Computed values

Within DFT (r2SCAN), a (100) slab of HfMo (Pm-3m) is found to have a specific surface energy of 2.09 J m⁻².

Within r²SCAN+rVV10, a (101) slab of ferrotapiolite (FeTa2O6) is found to have a specific surface energy of 1.49 J m⁻².

A (311) slab of ThCu4Zn (F-43m) was studied in DFT (r2SCAN), where its specific surface energy equals 1.58 J m⁻².

A (116) slab of AcCuBi2 (I4/mmm) was studied in r²SCAN+rVV10 (remark: perhaps lowered by a distortion), where its specific surface energy equals 0.87 J m⁻².

A (211) slab of Cs2P2S6 (Immm) was studied in DFT (r2SCAN), where its specific surface energy equals 0.10 J m⁻².

Within DFT (r2SCAN), the (010) surface of Ba3Al12S20 (Pmn21) is found to have a specific surface energy of 0.58 J m⁻².

A (20-23) slab of Hf2TiW3 (P6_3/mmc) was studied in DFT (r2SCAN), where its specific surface energy equals 2.84 J m⁻².

A (211) slab of FeRuRhGe (F-43m) was studied in DFT (r2SCAN), where its specific surface energy equals 2.01 J m⁻².

A (001) slab of BiCuCl2F2 (C2/c) was studied in DFT (r2SCAN), where its specific surface energy equals 0.01 J m⁻².

A (11-2) slab of CaScHf3N5 (C2/m) was studied in DFT-PBEsol, where its specific surface energy equals 1.38 J m⁻².

The (012) surface of CaBiZnVO6 (P21) was studied in DFT (r2SCAN), where its specific surface energy equals 0.73 J m⁻².

A (210) slab of ZrNiGe (Pnma) (NSP calculation) was studied in DFT (r2SCAN), where its specific surface energy equals 1.83 J m⁻².